Simulation summary

We ran r²SCAN on Al3 Au1 Zr2 (R-3m, rhombohedral) (remark: metallic, and in good metals electrons carry most of the heat) and found that its electronic heat conductivity λe at 300 K by the Wiedemann–Franz–Lorenz law is 16 W m-1 K-1, its Pugh's ratio B/G is 1.49, its speed of sound (longitudinal) is 5.93 km s⁻¹, its shear sound velocity is 3.53 km s⁻¹, its average speed of sound is 3.91 km s⁻¹, its characteristic Debye temperature Θ is 447 K and its minimum phonon thermal conductivity is 1.1 W m-1 K-1.
We ran GW (G0W0@r2SCAN) on Sb1 Se2 (C2/m, monoclinic) and found that its theoretical band gap Eg is 1.36 eV.
We ran r²SCAN on Al1 B1 Ta2 (P6_3/mmc, hexagonal) and found that its stiffness matrix element C11 is 343 GPa, its stiffness matrix element C12 is 93.8 GPa, its stiffness matrix element C13 is 117 GPa, its stiffness matrix element C33 is 292 GPa and its stiffness matrix element C44 is 153 GPa.
We ran r²SCAN on Fe2CoGa (F-43m) and found that its Co magnetic moment is 1.54 μ_B and its Ga magnetic moment is -0.08 μ_B.
We ran HSE06 on Cl6 Cr1 Rb1 Sr1 (P-31c, trigonal) and found that its theoretical smallest direct band-gap energy Eg,dir is 4.38 eV.
When Ca2 In1 (Pnma, orthorhombic) is calculated with r²SCAN, the dip position in the reflection spectrum is 610 nm and the reflectance R(λ_dip) is 56 %.
We ran r²SCAN on Ba1 Na2 O4 Pb1 (I-42m, tetragonal) and found that its magnitude of e²qQ/h at the O site is 7.30 MHz and its highest NQR transition frequency for O is 2.18 MHz.
We ran r²SCAN on B7 W1 Y3 (Cmcm, orthorhombic) and found that its unscreened free-electron (Drude) plasma energy is 1.63 eV, its smallest principal value of unscreened ħω_p is 1.45 eV, its lowest bulk plasmon energy is 18.88 eV, its solar-weighted absorptance of an optically thick sample is 54 %, its light transmittance τv of a 10 nm layer is 31 % and its energy width ΔE of the hyperbolic window is 0.00 eV.
We ran r2SCAN+U on Mg1 O12 V5 (P1, triclinic) and found that its stiffness matrix element C11 is 245 GPa, its stiffness matrix element C12 is 82.5 GPa, its stiffness matrix element C13 is 83.9 GPa, its stiffness matrix element C22 is 251 GPa, its stiffness matrix element C23 is 79.4 GPa and its stiffness matrix element C33 is 177 GPa.
We ran r2SCAN+rVV10 on Br5 Hg2 K1 (P2_1/m, monoclinic) and found that its avg. Bader charge (K) is 0.89 e, its avg. Bader charge (Hg) is 0.69 e and its avg. Bader charge (Br) is -0.45 e.
When vanadium(IV) telluride (VTe2) (C2/m, monoclinic) is calculated with r2SCAN+rVV10, the worst-axis ρ0λ is 49.2 ×10⁻¹⁶ Ω m² and the degree of spin polarization of the current is -21 %.
We ran r²SCAN on Ga2 Rh1 Zr1 (Cmcm, orthorhombic) and found that its number of electrons in occupied 4d states per Zr atom is 2.9, its zirconium 4d band centre (filled states only, Fermi level at zero) is -2.15 eV, its number of electrons in occupied 4d states per Rh atom is 8.3, its rhodium 4d band centre (filled states only, Fermi level at zero) is -2.71 eV, its number of electrons in occupied 4s states per Ga atom is 1.0 and its gallium 4s band centre (filled states only, Fermi level at zero) is -7.05 eV.
When Co2 La2 Ni1 (C2/m, monoclinic) is calculated with r²SCAN, the shortest Co–Co distance is 2.33 Å, the nearest-neighbour bond length d(Co–Ni) is 2.46 Å and the nearest-neighbour bond length d(La–Ni) is 2.88 Å.
We ran r2SCAN+rVV10 on Bi2 Ca6 Pd1 (P-62m, hexagonal) and found that its logarithmic volume derivative of the magnetic moment is 0.58 and its incompressibility K is 37.6 GPa.
We ran r²SCAN on Bi1 Ga1 Mg2 O6 (R3, rhombohedral) and found that its mn* parallel to the (001) plane is 0.40 m0 and its electron mass parallel to the c-axis is 0.38 m0.
We ran r²SCAN on Ge2 Ni1 Sm1 (Cmcm, orthorhombic) and found that its volume-normalised absorption cross-section of a small spherical particle in water over 400–700 nm is 15 μm²/μm³ and its volume-normalised absorption cross-section of a small spherical particle in water over 700–1350 nm is 6.7 μm²/μm³.
When C13H23BrO (P2_1, monoclinic) is calculated with r2SCAN+SOC, the magnitude of the valence-band spin splitting is 1 meV and the CB spin splitting is 0.00 meV.
When Y3BiSb2 (P-3m1) is calculated with r2SCAN+rVV10, the electric field gradient Vzz at Bi is 0.58 ×10²¹ V/m², the η of the EFG at Bi is 0.00, the magnitude of e²qQ/h at the Bi site is 5.90 MHz, the highest NQR transition frequency for Bi is 0.983 MHz, the electric field gradient Vzz at Sb is -0.26 ×10²¹ V/m² and the η of the EFG at Sb is 0.00.
When Ba1 Bi2 Rh1 (Cmcm, orthorhombic) is calculated with r2SCAN+rVV10, the B0 is 60 GPa.
When Bi1 Se5 Y5 (C2/m, monoclinic) is calculated with r2SCAN+rVV10, the shear elastic modulus is 39.4 GPa, the elastic modulus is 98.0 GPa, the Poisson's ratio ν is 0.24, the volumetric mass density is 5.84 g/cm^3, the incompressibility K is 63.5 GPa and the universal elastic anisotropy (AU) is 1.2.
We ran HSE06 on double perovskite Ca2InOsO6 and found that its theoretical smallest direct band-gap energy Eg,dir is 2.42 eV.
We ran r²SCAN on Al3 Au2 Ni1 Sc2 Zr1 (Amm2, orthorhombic) and found that its volume-normalised absorption cross-section of a small spherical particle in water over 400–700 nm is 16 μm²/μm³ and its volume-normalised absorption cross-section of a small spherical particle in water over 700–1350 nm is 5.3 μm²/μm³.
We ran r²SCAN on Ag1 Al1 (P4/nmm, tetragonal) and found that its unscreened free-electron (Drude) plasma energy is 7.27 eV, its smallest principal value of unscreened ħω_p is 6.28 eV, its lowest bulk plasmon energy is 11.95 eV, its −Re(ε)/Im(ε) at a wavelength of 633 nm is 0.71, its solar-weighted absorptance of an optically thick sample is 27 % and its light transmittance τv of a 10 nm layer is 20 %.
We ran r²SCAN on FeCo6Pt (C2/m) and found that its stiffness matrix element C46 is 0.5 GPa.
When Ga3 Ge1 Sr1 (I4mm, tetragonal) is calculated with r²SCAN, the volume-normalised absorption cross-section of a small spherical particle in water over 400–700 nm is 11 μm²/μm³ and the volume-normalised absorption cross-section of a small spherical particle in water over 700–1350 nm is 3.6 μm²/μm³.
We ran r²SCAN on La4 N5 Ta1 (I4, tetragonal) (remark: metallic, and in good metals electrons carry most of the heat) and found that its Pugh's ratio B/G is 1.78, its speed of sound (longitudinal) is 5.20 km s⁻¹, its shear sound velocity is 2.95 km s⁻¹, its average speed of sound is 3.28 km s⁻¹, its characteristic Debye temperature Θ is 380 K and its minimum phonon thermal conductivity is 0.94 W m-1 K-1.
When As1 Ca1 O3 (P-1, triclinic) is calculated with r²SCAN, the stiffness matrix element C24 is 4.1 GPa, the stiffness matrix element C25 is -1.5 GPa, the stiffness matrix element C26 is 5.0 GPa, the stiffness matrix element C34 is 5.8 GPa, the stiffness matrix element C35 is 11.5 GPa and the stiffness matrix element C36 is -0.7 GPa.
When Hf1 Mn2 O8 W1 (Cmmm, orthorhombic) is calculated with r2SCAN+U, the volume per atom is 11.5 Å³ per atom.
When Cu1 K1 S4 Tb2 (Cmcm, orthorhombic) is calculated with r²SCAN, the shear elastic modulus is 34.5 GPa, the elastic modulus is 86.4 GPa, the Poisson's ratio ν is 0.25, the volumetric mass density is 4.97 g/cm^3, the incompressibility K is 57.6 GPa and the universal elastic anisotropy (AU) is 0.31.
When BiMnBr5 (C2/c) is calculated with r2SCAN+U+rVV10, the effective mass of holes along c* is 0.46 m0, the a-axis hole mass mh,a is 0.82 m0 and the mh* along b is 11 m0.
We ran HSE06 on F7 Fe4 O1 (Cm, monoclinic) and found that its theoretical band gap Eg is 1.74 eV.
When Ba2DyUO6 (I4/m) is calculated with r2SCAN+U shifted to the HSE06 gap, the zero-frequency electronic refractive index is 1.98, the electronic contribution to the dielectric constant is 3.94, the n at 589 nm is 2.02, the optical birefringence (λ → ∞) is 0.024, the birefringence (λ = 589 nm) is 0.025 and the Abbe coefficient is 38.